Relaxed structures from a DFT study of these cases:
- a 2-atom Al cluster on β-Si3N4(10-10) with 4.5 NH2 and 4.5 NH per nm²
- a single Al adatom on β-Si3N4(10-10) with 4.5 NH2 and 4.5 NH per nm²
- a 3-atom Al cluster on β-Si3N4(10-10) with 4.5 NH2 and 4.5 NH per nm²
- a 4-atom Al cluster on β-Si3N4(10-10) with 4.5 NH2 and 4.5 NH per nm²
- a 5-atom Al cluster on β-Si3N4(10-10) with 4.5 NH2 and 4.5 NH per nm²
- a 6-atom Al cluster on β-Si3N4(10-10) with 4.5 NH2 and 4.5 NH per nm²

They can include metastable forms and reference structures, such as a clean host or a free molecule. Learned potentials proposed many of the starting structures, and made any amorphous part.

A slab (Al2H30N54Si36), relaxed in r2SCAN+rVV10 with the first 48 atoms held:
122
Lattice="11.5584 0 0 -1.5723 11.451 0 0 0 27.6" pbc="T T F"
H 10.956 0.417 2
H 8.768 2.326 2
H 6.58 4.234 2
H 4.391 6.142 2
H 2.203 8.051 2
H 0.014 9.96 2
H 4.838 0.961 3.159
H 2.649 2.87 3.159
H 0.461 4.778 3.159
H 9.831 6.686 3.159
H 7.642 8.595 3.159
H 5.454 10.504 3.159
Si 10.872 0.317 3.477
Si 8.683 2.225 3.477
Si 6.495 4.134 3.477
Si 4.306 6.042 3.477
Si 2.118 7.951 3.477
Si -0.071 9.859 3.477
N 5.232 0.477 3.956
N 9.247 0.663 3.975
N 3.044 2.386 3.956
N 7.058 2.571 3.975
N 0.855 4.294 3.956
N 4.87 4.48 3.975
N 10.225 6.203 3.956
N 2.681 6.388 3.975
N 8.037 8.111 3.956
N 0.493 8.297 3.975
N 5.848 10.02 3.956
N 9.863 10.205 3.975
N 0.355 1.511 4.179
N 9.725 3.42 4.179
N 7.536 5.328 4.179
N 5.348 7.237 4.179
N 3.159 9.145 4.179
N 0.971 11.054 4.179
Si 1.998 1.186 4.629
Si -0.19 3.095 4.629
Si 9.18 5.004 4.629
Si 6.991 6.912 4.629
Si 4.803 8.82 4.629
Si 2.614 10.729 4.629
Si 6.138 1.516 4.997
Si 3.95 3.425 4.997
Si 1.761 5.333 4.997
Si -0.427 7.242 4.997
Si 8.943 9.15 4.997
Si 6.754 11.059 4.997
N 7.248 0.593 5.947
N 5.059 2.501 5.934
N 2.876 4.412 5.94
N 10.058 8.226 5.948
N 7.865 10.138 5.949
N 0.692 6.319 5.951
N 2.137 1.318 6.364
N -0.068 3.207 6.366
N 9.285 5.095 6.356
N 7.094 6.992 6.353
N 4.908 8.901 6.353
N 2.739 10.834 6.357
Si 3.209 0.329 7.292
Si 1.024 2.249 7.302
Si 10.395 4.175 7.317
Si 8.212 6.075 7.313
Si 6.025 7.974 7.312
Si 3.841 9.88 7.311
Si 5.205 2.655 7.641
Si 3.026 4.593 7.648
Si 7.374 0.723 7.673
Si 0.822 6.464 7.681
Si 10.174 8.361 7.679
Si 7.981 10.271 7.681
N 6.81 2.302 8.118
N 4.639 4.212 8.098
N 9.612 9.934 8.147
N 8.999 0.401 8.165
N 2.461 6.131 8.155
N 0.247 8.021 8.165
N 0.132 1.219 8.345
N 4.098 1.453 8.346
N -0.18 5.195 8.307
N 9.151 7.126 8.286
N 6.926 9.064 8.28
N 0.741 10.751 8.324
N 4.709 10.998 8.295
N 9.499 3.146 8.378
N 1.987 3.32 8.37
N 7.328 5.048 8.393
N 5.144 6.937 8.375
N 2.938 8.856 8.353
H 4.689 0.855 8.938
Si 10.073 1.571 8.879
Si 7.865 3.461 8.868
H 1.267 3.857 8.873
Si 5.691 5.373 8.869
Si 3.533 7.321 8.919
Si 1.322 9.194 8.868
Si -0.873 11.093 8.867
H -0.575 5.394 9.218
H 8.912 7.168 9.266
H 6.836 8.961 9.282
H 4.849 10.713 9.257
Al 3.017 2.336 9.91
N 7.753 3.093 10.533
N 5.465 5.122 10.533
N -0.918 10.799 10.55
N 10.1 1.335 10.572
N 3.569 7.311 10.609
N 1.296 8.98 10.563
H 4.99 4.265 10.839
H 6.837 2.828 10.89
H 9.249 1.616 11.044
H 4.075 6.536 11.02
H 0.378 9.169 10.953
H 9.726 10.948 10.96
H 10.915 1.685 11.061
H 2.708 7.538 11.087
H 1.956 9.574 11.06
H -0.229 11.344 11.072
H 8.234 3.669 11.21
H 6.148 5.422 11.211
Al 4.195 1.493 11.991

A slab (Al2H30N54Si36, net moment 2 μB), relaxed in PBEsol with the first 48 atoms held:
122
Lattice="11.5584 0 0 -1.5723 11.451 0 0 0 27.6" pbc="T T F"
H 10.956 0.417 2
H 8.768 2.326 2
H 6.58 4.234 2
H 4.391 6.142 2
H 2.203 8.051 2
H 0.014 9.96 2
H 4.838 0.961 3.159
H 2.649 2.87 3.159
H 0.461 4.778 3.159
H 9.831 6.686 3.159
H 7.642 8.595 3.159
H 5.454 10.504 3.159
Si 10.872 0.317 3.477
Si 8.683 2.225 3.477
Si 6.495 4.134 3.477
Si 4.306 6.042 3.477
Si 2.118 7.951 3.477
Si -0.071 9.859 3.477
N 5.232 0.477 3.956
N 9.247 0.663 3.975
N 3.044 2.386 3.956
N 7.058 2.571 3.975
N 0.855 4.294 3.956
N 4.87 4.48 3.975
N 10.225 6.203 3.956
N 2.681 6.388 3.975
N 8.037 8.111 3.956
N 0.493 8.297 3.975
N 5.848 10.02 3.956
N 9.863 10.205 3.975
N 0.355 1.511 4.179
N 9.725 3.42 4.179
N 7.536 5.328 4.179
N 5.348 7.237 4.179
N 3.159 9.145 4.179
N 0.971 11.054 4.179
Si 1.998 1.186 4.629
Si -0.19 3.095 4.629
Si 9.18 5.004 4.629
Si 6.991 6.912 4.629
Si 4.803 8.82 4.629
Si 2.614 10.729 4.629
Si 6.138 1.516 4.997
Si 3.95 3.425 4.997
Si 1.761 5.333 4.997
Si -0.427 7.242 4.997
Si 8.943 9.15 4.997
Si 6.754 11.059 4.997
N 2.878 4.417 5.947
N 0.689 6.321 5.949
N 7.257 0.606 5.955
N 5.067 2.516 5.953
N 10.066 8.239 5.953
N 7.869 10.144 5.956
N 2.128 1.282 6.366
N -0.058 3.201 6.365
N 9.287 5.08 6.356
N 7.095 6.99 6.36
N 4.932 8.912 6.367
N 2.744 10.821 6.37
Si 3.274 0.398 7.32
Si 1.073 2.296 7.321
Si 10.43 4.195 7.327
Si 8.234 6.082 7.316
Si 6.059 7.997 7.33
Si 3.886 9.921 7.322
Si 7.393 0.758 7.686
Si 5.209 2.669 7.687
Si 3.025 4.562 7.671
Si 0.817 6.456 7.676
Si 10.185 8.36 7.686
Si 7.996 10.284 7.686
N 2.467 6.142 8.128
N 0.292 8.054 8.144
N 9.649 9.959 8.146
N 9.032 0.419 8.169
N 6.843 2.335 8.161
N 4.656 4.249 8.166
N 4.187 1.44 8.339
N 2.005 3.342 8.3
N -0.224 5.267 8.307
N 9.132 7.168 8.28
N 6.948 9.084 8.333
N 4.776 10.994 8.34
N 0.185 1.261 8.415
N 9.544 3.162 8.407
N 7.353 5.067 8.415
N 5.163 6.984 8.433
N 2.991 8.889 8.419
N 0.799 10.811 8.412
Si 1.346 9.23 8.816
Si -0.848 11.129 8.822
Si 10.098 1.592 8.883
Si 7.914 3.492 8.906
Si 5.729 5.401 8.906
Si 3.519 7.293 8.858
H 4.661 0.914 9.079
H 5.211 10.492 9.119
H 2.211 3.003 9.238
H 7.239 8.691 9.235
H -0.471 5.325 9.303
H 9.135 7.028 9.307
N 10.081 1.315 10.604
N 7.878 3.193 10.608
N 5.706 5.132 10.611
N 3.216 7.101 10.567
N 1.161 9.112 10.602
N -0.974 10.865 10.599
H 2.761 6.237 10.863
H 1.747 8.283 10.875
H 9.653 11.294 10.858
H 9.131 1.503 10.965
H 6.937 3.385 10.976
H 1.63 9.916 11.044
H 1.29 -0.001 11.09
H 10.687 1.986 11.091
H 8.512 3.831 11.116
H 4.814 5.2 11.097
H 6.436 5.631 11.138
H 3.927 7.385 11.241
Al -0.775 8.914 11.293
Al 9.478 6.766 11.771

A slab (Al2H30N54Si36, net moment 2 μB), relaxed in rev-vdW-DF2 with the first 48 atoms held:
122
Lattice="11.5584 0 0 -1.5723 11.451 0 0 0 27.6" pbc="T T F"
H 10.956 0.417 2
H 8.768 2.326 2
H 6.58 4.234 2
H 4.391 6.142 2
H 2.203 8.051 2
H 0.014 9.96 2
H 4.838 0.961 3.159
H 2.649 2.87 3.159
H 0.461 4.778 3.159
H 9.831 6.686 3.159
H 7.642 8.595 3.159
H 5.454 10.504 3.159
Si 10.872 0.317 3.477
Si 8.683 2.225 3.477
Si 6.495 4.134 3.477
Si 4.306 6.042 3.477
Si 2.118 7.951 3.477
Si -0.071 9.859 3.477
N 5.232 0.477 3.956
N 9.247 0.663 3.975
N 3.044 2.386 3.956
N 7.058 2.571 3.975
N 0.855 4.294 3.956
N 4.87 4.48 3.975
N 10.225 6.203 3.956
N 2.681 6.388 3.975
N 8.037 8.111 3.956
N 0.493 8.297 3.975
N 5.848 10.02 3.956
N 9.863 10.205 3.975
N 0.355 1.511 4.179
N 9.725 3.42 4.179
N 7.536 5.328 4.179
N 5.348 7.237 4.179
N 3.159 9.145 4.179
N 0.971 11.054 4.179
Si 1.998 1.186 4.629
Si -0.19 3.095 4.629
Si 9.18 5.004 4.629
Si 6.991 6.912 4.629
Si 4.803 8.82 4.629
Si 2.614 10.729 4.629
Si 6.138 1.516 4.997
Si 3.95 3.425 4.997
Si 1.761 5.333 4.997
Si -0.427 7.242 4.997
Si 8.943 9.15 4.997
Si 6.754 11.059 4.997
N 7.254 0.602 5.959
N 5.064 2.511 5.957
N 2.876 4.413 5.951
N 0.689 6.321 5.954
N 10.068 8.24 5.956
N 7.87 10.144 5.96
N 2.124 1.283 6.37
N -0.068 3.196 6.369
N 9.285 5.083 6.362
N 7.094 6.991 6.364
N 4.928 8.91 6.37
N 2.74 10.82 6.373
Si 3.274 0.4 7.327
Si 1.071 2.299 7.33
Si 10.429 4.197 7.336
Si 8.235 6.087 7.327
Si 6.06 8.002 7.338
Si 3.887 9.924 7.331
Si 7.4 0.766 7.692
Si 5.219 2.679 7.689
Si 3.03 4.572 7.677
Si 0.826 6.466 7.684
Si 10.194 8.371 7.691
Si 8.005 10.293 7.693
N 2.478 6.155 8.134
N 9.043 0.432 8.172
N 6.855 2.349 8.16
N 4.667 4.263 8.163
N 0.301 8.066 8.156
N 9.661 9.972 8.155
N 4.182 1.459 8.328
N 1.996 3.361 8.303
N -0.219 5.274 8.312
N 9.144 7.174 8.286
N 6.962 9.087 8.33
N 4.782 11.003 8.333
N 0.192 1.276 8.446
N 9.552 3.176 8.439
N 7.361 5.082 8.445
N 3.001 8.901 8.446
N 0.808 10.824 8.439
N 5.172 6.998 8.457
Si 1.355 9.24 8.84
Si -0.84 11.14 8.845
Si 10.1 1.601 8.908
Si 7.917 3.501 8.928
Si 5.731 5.41 8.925
Si 3.526 7.301 8.883
H 4.5 1.042 9.203
H 5.093 10.588 9.211
H 2.053 3.139 9.294
H -0.44 5.308 9.313
H 9.123 7.049 9.309
H 7.181 8.746 9.27
N 10.064 1.305 10.628
N 7.852 3.175 10.627
N 5.671 5.116 10.628
N 3.231 7.085 10.588
N 1.174 9.131 10.634
N -0.961 10.87 10.629
H 2.749 6.239 10.891
H 1.734 8.304 10.928
H 9.664 11.262 10.897
H 9.112 1.438 10.991
H 6.911 3.336 10.996
H 1.283 0.029 11.118
H 10.651 1.966 11.149
H 4.766 5.145 11.09
H 1.66 9.928 11.069
H 8.485 3.776 11.172
H 6.371 5.613 11.192
H 3.931 7.37 11.272
Al -0.737 8.952 11.409
Al 9.533 6.764 11.817

A slab (Al2H30N54Si36), relaxed in PBEsol with the first 48 atoms held:
122
Lattice="11.5584 0 0 -1.5723 11.451 0 0 0 27.6" pbc="T T F"
H 10.956 0.417 2
H 8.768 2.326 2
H 6.58 4.234 2
H 4.391 6.142 2
H 2.203 8.051 2
H 0.014 9.96 2
H 4.838 0.961 3.159
H 2.649 2.87 3.159
H 0.461 4.778 3.159
H 9.831 6.686 3.159
H 7.642 8.595 3.159
H 5.454 10.504 3.159
Si 10.872 0.317 3.477
Si 8.683 2.225 3.477
Si 6.495 4.134 3.477
Si 4.306 6.042 3.477
Si 2.118 7.951 3.477
Si -0.071 9.859 3.477
N 5.232 0.477 3.956
N 9.247 0.663 3.975
N 3.044 2.386 3.956
N 7.058 2.571 3.975
N 0.855 4.294 3.956
N 4.87 4.48 3.975
N 10.225 6.203 3.956
N 2.681 6.388 3.975
N 8.037 8.111 3.956
N 0.493 8.297 3.975
N 5.848 10.02 3.956
N 9.863 10.205 3.975
N 0.355 1.511 4.179
N 9.725 3.42 4.179
N 7.536 5.328 4.179
N 5.348 7.237 4.179
N 3.159 9.145 4.179
N 0.971 11.054 4.179
Si 1.998 1.186 4.629
Si -0.19 3.095 4.629
Si 9.18 5.004 4.629
Si 6.991 6.912 4.629
Si 4.803 8.82 4.629
Si 2.614 10.729 4.629
Si 6.138 1.516 4.997
Si 3.95 3.425 4.997
Si 1.761 5.333 4.997
Si -0.427 7.242 4.997
Si 8.943 9.15 4.997
Si 6.754 11.059 4.997
N 5.061 2.501 5.941
N 2.877 4.413 5.942
N 7.25 0.594 5.954
N 0.695 6.323 5.957
N 10.063 8.23 5.956
N 7.869 10.14 5.957
N 2.145 1.327 6.369
N -0.063 3.215 6.371
N 9.288 5.101 6.364
N 7.093 6.992 6.36
N 4.91 8.903 6.359
N 2.746 10.839 6.361
Si 3.215 0.337 7.303
Si 1.036 2.261 7.314
Si 10.402 4.183 7.329
Si 8.216 6.082 7.329
Si 6.03 7.98 7.324
Si 3.847 9.887 7.322
Si 7.382 0.732 7.683
Si 5.212 2.664 7.655
Si 3.039 4.604 7.652
Si 0.834 6.47 7.69
Si 10.184 8.37 7.693
Si 7.99 10.278 7.694
N 6.824 2.313 8.13
N 4.656 4.229 8.092
N 9.007 0.408 8.183
N 2.476 6.143 8.161
N 0.258 8.024 8.187
N 9.622 9.943 8.172
N -0.158 5.188 8.335
N 9.164 7.128 8.309
N 6.929 9.073 8.299
N 0.746 10.752 8.331
N 4.7 11.017 8.323
N 0.141 1.232 8.362
N 4.116 1.449 8.373
N 9.507 3.16 8.405
N 1.99 3.341 8.39
N 7.339 5.065 8.436
N 5.158 6.953 8.411
N 2.951 8.868 8.384
H 1.238 3.915 8.843
H 4.766 0.804 8.88
Si 10.081 1.581 8.901
Si 7.87 3.471 8.905
Si 5.691 5.381 8.905
Si 1.33 9.203 8.898
Si -0.859 11.109 8.897
Si 3.54 7.329 8.951
H -0.616 5.444 9.212
H 8.862 7.221 9.278
H 6.821 8.975 9.308
H 4.883 10.689 9.274
Al 3.02 2.365 9.909
N 10.092 1.342 10.605
N 7.737 3.081 10.571
N 5.392 5.097 10.558
N 3.54 7.319 10.645
N 1.286 9.015 10.605
N -0.902 10.832 10.592
H 4.981 4.162 10.79
H 6.802 2.762 10.887
H 9.219 1.684 11.029
H 0.337 9.222 10.951
H 9.737 11.053 10.993
H 10.902 1.744 11.084
H 3.979 6.49 11.06
H 2.666 7.633 11.081
H 1.902 9.701 11.075
H -0.177 11.401 11.067
H 8.138 3.707 11.269
H 6.042 5.404 11.279
Al 4.425 1.255 11.671

A slab (Al2H30N54Si36), relaxed in rev-vdW-DF2 with the first 48 atoms held:
122
Lattice="11.5584 0 0 -1.5723 11.451 0 0 0 27.6" pbc="T T F"
H 10.956 0.417 2
H 8.768 2.326 2
H 6.58 4.234 2
H 4.391 6.142 2
H 2.203 8.051 2
H 0.014 9.96 2
H 4.838 0.961 3.159
H 2.649 2.87 3.159
H 0.461 4.778 3.159
H 9.831 6.686 3.159
H 7.642 8.595 3.159
H 5.454 10.504 3.159
Si 10.872 0.317 3.477
Si 8.683 2.225 3.477
Si 6.495 4.134 3.477
Si 4.306 6.042 3.477
Si 2.118 7.951 3.477
Si -0.071 9.859 3.477
N 5.232 0.477 3.956
N 9.247 0.663 3.975
N 3.044 2.386 3.956
N 7.058 2.571 3.975
N 0.855 4.294 3.956
N 4.87 4.48 3.975
N 10.225 6.203 3.956
N 2.681 6.388 3.975
N 8.037 8.111 3.956
N 0.493 8.297 3.975
N 5.848 10.02 3.956
N 9.863 10.205 3.975
N 0.355 1.511 4.179
N 9.725 3.42 4.179
N 7.536 5.328 4.179
N 5.348 7.237 4.179
N 3.159 9.145 4.179
N 0.971 11.054 4.179
Si 1.998 1.186 4.629
Si -0.19 3.095 4.629
Si 9.18 5.004 4.629
Si 6.991 6.912 4.629
Si 4.803 8.82 4.629
Si 2.614 10.729 4.629
Si 6.138 1.516 4.997
Si 3.95 3.425 4.997
Si 1.761 5.333 4.997
Si -0.427 7.242 4.997
Si 8.943 9.15 4.997
Si 6.754 11.059 4.997
N 5.058 2.498 5.945
N 2.874 4.409 5.947
N 7.247 0.593 5.957
N 0.69 6.319 5.959
N 10.057 8.226 5.958
N 7.864 10.138 5.959
N 2.138 1.321 6.375
N -0.069 3.21 6.376
N 9.282 5.096 6.365
N 7.086 6.99 6.364
N 4.903 8.9 6.365
N 2.739 10.834 6.369
Si 3.209 0.334 7.315
Si 1.029 2.256 7.324
Si 10.396 4.179 7.335
Si 8.211 6.08 7.332
Si 6.023 7.977 7.334
Si 3.84 9.882 7.334
Si 7.381 0.735 7.691
Si 5.211 2.667 7.661
Si 3.035 4.604 7.659
Si 0.827 6.472 7.695
Si 10.179 8.373 7.696
Si 7.988 10.281 7.699
N 6.822 2.316 8.141
N 4.656 4.234 8.101
N 9.006 0.412 8.188
N 2.47 6.144 8.164
N 0.255 8.029 8.184
N 9.622 9.948 8.168
N -0.173 5.197 8.337
N 9.155 7.134 8.311
N 6.924 9.075 8.307
N 4.704 11.011 8.332
N 0.139 1.235 8.387
N 4.114 1.451 8.385
N 9.506 3.161 8.422
N 1.992 3.334 8.4
N 7.337 5.066 8.442
N 5.152 6.958 8.434
N 2.949 8.87 8.412
N 0.747 10.758 8.362
H 4.757 0.813 8.899
Si 10.077 1.582 8.923
Si 7.869 3.475 8.92
H 1.256 3.89 8.885
Si 5.694 5.385 8.919
Si 1.322 9.2 8.916
Si -0.867 11.107 8.916
Si 3.53 7.323 8.974
H -0.597 5.418 9.24
H 8.905 7.178 9.298
H 6.868 8.943 9.316
H 4.909 10.671 9.274
Al 3.01 2.352 9.954
N 10.08 1.33 10.626
N 7.745 3.103 10.592
N 5.42 5.105 10.581
N 1.261 8.971 10.619
N -0.938 10.79 10.605
N 3.51 7.273 10.673
H 5.011 4.181 10.835
H 6.819 2.808 10.943
H 0.316 9.146 10.978
H 9.691 10.948 11.003
H 9.212 1.639 11.073
H 10.892 1.701 11.126
H 3.989 6.467 11.08
H 2.623 7.516 11.119
H 1.885 9.608 11.134
H -0.244 11.341 11.134
H 8.196 3.716 11.272
H 6.091 5.412 11.282
Al 4.404 1.295 11.803

A slab (Al3H30N54Si36, net moment 1 μB), relaxed in r2SCAN+rVV10 with the first 48 atoms held:
123
Lattice="11.5584 0 0 -1.5723 11.451 0 0 0 27.6" pbc="T T F"
H 10.956 0.417 2
H 8.768 2.326 2
H 6.58 4.234 2
H 4.391 6.142 2
H 2.203 8.051 2
H 0.014 9.96 2
H 4.838 0.961 3.159
H 2.649 2.87 3.159
H 0.461 4.778 3.159
H 9.831 6.686 3.159
H 7.642 8.595 3.159
H 5.454 10.504 3.159
Si 10.872 0.317 3.477
Si 8.683 2.225 3.477
Si 6.495 4.134 3.477
Si 4.306 6.042 3.477
Si 2.118 7.951 3.477
Si -0.071 9.859 3.477
N 5.232 0.477 3.956
N 9.247 0.663 3.975
N 3.044 2.386 3.956
N 7.058 2.571 3.975
N 0.855 4.294 3.956
N 4.87 4.48 3.975
N 10.225 6.203 3.956
N 2.681 6.388 3.975
N 8.037 8.111 3.956
N 0.493 8.297 3.975
N 5.848 10.02 3.956
N 9.863 10.205 3.975
N 0.355 1.511 4.179
N 9.725 3.42 4.179
N 7.536 5.328 4.179
N 5.348 7.237 4.179
N 3.159 9.145 4.179
N 0.971 11.054 4.179
Si 1.998 1.186 4.629
Si -0.19 3.095 4.629
Si 9.18 5.004 4.629
Si 6.991 6.912 4.629
Si 4.803 8.82 4.629
Si 2.614 10.729 4.629
Si 6.138 1.516 4.997
Si 3.95 3.425 4.997
Si 1.761 5.333 4.997
Si -0.427 7.242 4.997
Si 8.943 9.15 4.997
Si 6.754 11.059 4.997
N 5.063 2.501 5.938
N 10.06 8.234 5.945
N 7.26 0.594 5.951
N 2.874 4.419 5.951
N 0.694 6.332 5.954
N 7.876 10.144 5.952
N 2.102 1.281 6.347
N 2.725 10.819 6.347
N -0.081 3.188 6.358
N 9.29 5.095 6.36
N 7.108 7.01 6.361
N 4.913 8.915 6.357
Si 3.258 0.394 7.281
Si 1.062 2.293 7.304
Si 10.414 4.184 7.315
Si 8.219 6.081 7.32
Si 6.042 8.001 7.315
Si 3.868 9.928 7.304
Si 7.381 0.738 7.682
Si 5.191 2.636 7.664
Si 3.012 4.548 7.682
Si 0.826 6.445 7.682
Si 10.176 8.354 7.664
Si 7.987 10.286 7.678
N 6.832 2.318 8.123
N 4.653 4.219 8.123
N 9.636 9.94 8.144
N 9.028 0.415 8.179
N 2.465 6.131 8.184
N 0.26 8.031 8.156
N 4.151 1.438 8.267
N 1.959 3.352 8.299
N -0.224 5.249 8.303
N 9.15 7.149 8.285
N 6.959 9.073 8.282
N 0.76 10.789 8.321
N 4.774 10.979 8.294
N 0.159 1.255 8.374
N 9.519 3.168 8.399
N 7.334 5.069 8.419
N 5.152 6.98 8.399
N 2.954 8.896 8.372
Si 1.325 9.23 8.762
Si -0.865 11.137 8.758
Si 10.085 1.599 8.87
Si 7.872 3.475 8.867
Si 5.68 5.39 8.868
Si 3.517 7.328 8.869
H 2.142 3.024 9.246
H 0.058 4.848 9.188
H 9.312 6.838 9.231
H 4.066 1.315 9.285
H 6.738 9.089 9.267
H 4.478 11.06 9.264
N 7.739 3.127 10.54
N 5.365 5.198 10.541
N 10.149 1.389 10.591
N 3.312 7.357 10.591
N 1.166 9.209 10.566
N -0.865 10.962 10.561
H 0.364 8.641 10.834
H -1.307 10.081 10.818
H 0.033 0.216 10.904
H 6.86 2.758 10.882
H 5.085 4.282 10.872
H 1.966 8.651 10.909
H 9.233 1.443 11.024
H 10.728 2.095 11.042
H 3.484 6.454 11.02
H 3.948 8.015 11.039
H 8.159 3.73 11.233
H 5.933 5.661 11.235
Al 1.021 11.099 11.251
Al 4.896 0.434 12.072
Al 3.022 2.045 12.069

A slab (Al3H30N54Si36, net moment 1 μB), relaxed in r2SCAN+rVV10 with the first 48 atoms held:
123
Lattice="11.5584 0 0 -1.5723 11.451 0 0 0 27.6" pbc="T T F"
H 10.956 0.417 2
H 8.768 2.326 2
H 6.58 4.234 2
H 4.391 6.142 2
H 2.203 8.051 2
H 0.014 9.96 2
H 4.838 0.961 3.159
H 2.649 2.87 3.159
H 0.461 4.778 3.159
H 9.831 6.686 3.159
H 7.642 8.595 3.159
H 5.454 10.504 3.159
Si 10.872 0.317 3.477
Si 8.683 2.225 3.477
Si 6.495 4.134 3.477
Si 4.306 6.042 3.477
Si 2.118 7.951 3.477
Si -0.071 9.859 3.477
N 5.232 0.477 3.956
N 9.247 0.663 3.975
N 3.044 2.386 3.956
N 7.058 2.571 3.975
N 0.855 4.294 3.956
N 4.87 4.48 3.975
N 10.225 6.203 3.956
N 2.681 6.388 3.975
N 8.037 8.111 3.956
N 0.493 8.297 3.975
N 5.848 10.02 3.956
N 9.863 10.205 3.975
N 0.355 1.511 4.179
N 9.725 3.42 4.179
N 7.536 5.328 4.179
N 5.348 7.237 4.179
N 3.159 9.145 4.179
N 0.971 11.054 4.179
Si 1.998 1.186 4.629
Si -0.19 3.095 4.629
Si 9.18 5.004 4.629
Si 6.991 6.912 4.629
Si 4.803 8.82 4.629
Si 2.614 10.729 4.629
Si 6.138 1.516 4.997
Si 3.95 3.425 4.997
Si 1.761 5.333 4.997
Si -0.427 7.242 4.997
Si 8.943 9.15 4.997
Si 6.754 11.059 4.997
N 7.253 0.601 5.949
N 5.065 2.51 5.949
N 2.875 4.419 5.946
N 0.686 6.319 5.942
N 10.059 8.229 5.942
N 7.876 10.145 5.943
N 2.124 1.278 6.362
N -0.063 3.195 6.36
N 9.299 5.1 6.358
N 7.095 6.99 6.352
N 4.906 8.9 6.355
N 2.738 10.818 6.36
Si 3.266 0.376 7.311
Si 1.082 2.305 7.305
Si 10.435 4.203 7.309
Si 8.233 6.098 7.314
Si 6.042 7.992 7.311
Si 3.866 9.904 7.318
Si 7.376 0.738 7.674
Si 5.201 2.664 7.676
Si 3.021 4.577 7.671
Si 0.831 6.471 7.66
Si 10.186 8.361 7.664
Si 7.99 10.263 7.668
N 9.033 0.415 8.124
N 4.653 4.243 8.142
N 2.464 6.156 8.137
N 0.275 8.049 8.119
N 9.657 9.959 8.124
N 6.841 2.325 8.151
N 4.16 1.45 8.306
N 1.989 3.358 8.299
N -0.203 5.262 8.274
N 9.146 7.17 8.28
N 6.954 9.068 8.264
N 4.768 10.985 8.299
N 0.178 1.266 8.388
N 9.548 3.168 8.4
N 7.351 5.068 8.394
N 5.156 6.975 8.4
N 2.967 8.891 8.411
N 0.795 10.795 8.398
Si 10.09 1.586 8.783
Si 1.327 9.201 8.843
Si -0.846 11.135 8.775
Si 7.9 3.496 8.861
Si 5.72 5.401 8.881
Si 3.53 7.307 8.873
H 4.473 1.039 9.176
H 2.298 2.953 9.172
H 4.974 10.667 9.243
H -0.207 5.096 9.27
H 8.937 7.204 9.274
H 6.954 8.957 9.28
N 1.049 9.018 10.542
N 9.988 1.313 10.564
N 7.89 3.208 10.57
N 5.682 5.105 10.575
N 3.469 7.025 10.569
N -1.041 11.029 10.565
H 9.062 1.694 10.839
H 0.555 8.199 10.87
H -0.485 10.21 10.86
H 1.004 0.372 10.999
H 10.656 1.917 11.043
H 6.954 3.29 10.957
H 4.771 5.308 10.973
H 2.566 7.035 11.016
H 8.464 3.869 11.085
H 6.363 5.649 11.097
H 4.132 7.55 11.131
H 1.75 9.309 11.209
Al 8.61 10.854 11.226
Al 8.341 8.42 12.053
Al 6.387 9.932 12.107
